At the harmonic transition-state theory on RPBE//rev-vdW-DF2 level, the reaction HCOOH* → HCO* + OH* on Ir(111) precovered with 3.9 CO per nm² (1.03 nm² cell) shows a common logarithm of the rate constant of the back reaction in s⁻¹ per site, at 300 °C and unit coverages of 10.2. According to harmonic transition-state theory on r2SCAN+rVV10//rev-vdW-DF2, the reaction HI* → H* + I* on Ru(0001) precovered with 2.5 acac per nm² (1.59 nm² cell, acac: acetylacetonate) (remark: the same calculation in rev-vdW-DF2 missed its lab check on clean surfaces' barriers; the layer rearranges into a higher form than its reference, and a lower one may exist; a lower path, on which other bonds change too, may exist; the saddle is mainly another motion than the bond's breaking) has a common logarithm of the rate constant of the back reaction in s⁻¹ per site, at 300 °C and unit coverages of -12.4. According to harmonic transition-state theory on RPBE//rev-vdW-DF2, the reaction RuCl* → Ru* + Cl* on Ru/Si-terminated CsCl-type RuSi(110) precovered with 14.4 Si per nm² (0.97 nm² cell) (remark: the surface itself rearranges) has a common logarithm of the rate constant of the back reaction in s⁻¹ per site, at 300 °C and unit coverages of 8.9. At the harmonic transition-state theory on rev-vdW-DF2 level, transfer of the Cp ring from adsorbed Al(N(CH3)2)2(Cp) to the Al-terminated Ni2Al3(10-11) surface, leaving Al(N(CH3)2)2* (remark: this method missed its lab check on barriers) shows a common logarithm of the rate constant of the back reaction in s⁻¹ per site, at 300 °C and unit coverages of 4.5 and a log10 of the fraction of gas-phase collisions with the surface that lead to reaction at 300 °C of 0.0.